Calculated properties

According to DFT-PBEsol, a Fe2ThCSi(100) slab (Cmcm, No. 63) (film 3.9 angstroms in thickness) has a workfunction of 4.06 eV.

According to MACE-MPA-0 (machine-learned potential), a neutral cadmium-on-tellurium antisite defect (Cd_Te) in CdPbTe2 (R-3m, No. 166) (28-atom cell, chemical potentials of the pure elements) has a formation energy E_f of 1.04 eV.